First-principles data

Pb6S5Se (P-3m1), (10-10) surface, 3.7 Å film / PBEsol / electron affinity: 3.68 eV
tetragonal ordered CrSe0.5Te0.5 (No. 99), two-dimensional (2D) nanosheet, 3L / PBE (remark: doubtful) / work function: 3.82 eV
monoclinic aluminum chloride (AlCl3) (No. 12), two-dimensional (2D) nanosheet, 1-layer / r²SCAN+D4 / electron effective mass: 1.34 electron masses
(0 1 0) monoclinic ordered GeS0.4Te0.6 surface (No. 8), 8.0 Å thick film / PBE (remark: doubtful: it includes the strain energy of another functional's geometry) / surface energy: 0.17 J/m²
WGeSi (I4mm) / r2SCAN / volume: 14.2 Å³ per atom
(1 1 0) zinc-blende HfC surface, 7.1 Å thick film / PBE / electron affinity: 3.02 eV
triclinic AlGa5As4Sb2 (No. 1) / r²SCAN+D3(BJ) (remark: doubtful: it includes the strain energy of another functional's geometry) / formation energy: -0.36 eV per atom
monoclinic ordered In0.4Ga0.6As (No. 5) / MACE-MPA-0 (machine-learned potential) / lowest optical phonon at the zone centre (negative if imaginary): 66.97 cm⁻¹
trigonal In6PAs5 (No. 156), neutral missing As atom (site 2 of 5), supercell of 36 atoms / r²SCAN+D3(BJ)-ATM / largest spin moment on one atom: 0.063 μB
cubic zirconium cobalt bismuth antimonide (Zr4Co4BiSb3) (No. 215) / PBEsol / hole mass (harmonic mean over directions): 1.336 m_e / energy of mixing from ZrCoBi and ZrCoSb in the F-43m structure: 2.544 meV/atom
monoclinic magnesium beryllium cadmium telluride (Mg2BeCd2Te5) (No. 8), S substitutional on Te (site 3 of 5), 1 out of 15 / r2SCAN / substitution energy: -0.92 eV
orthorhombic Cs2TeBr3Cl3 (No. 42) / r2SCAN / calculated band gap: 2.34 eV
ZrTiNb2N4 (C2/m), (010) surface, 6.3 Å film / PBE / density of states within about 0.2 eV of the Fermi level: 0.642 states/eV per atom
tetragonal tin sulfide (SnS2) (No. 122) / MACE-MPA-0 (machine-learned potential) / volume: 29.7 Å³ per atom
monoclinic Sn3S2Se4 (No. 8), two-dimensional (2D) nanosheet, 2L / r²SCAN+rVV10 (remark: doubtful) / electron affinity: 5.19 eV
monoclinic TaSi3C2Ge2 (No. 8), Al substitutional on Si (site 1 of 3), 1 out of 9 / PBE (remark: doubtful: it includes the strain energy of another functional's geometry) / substitution energy: -0.07 eV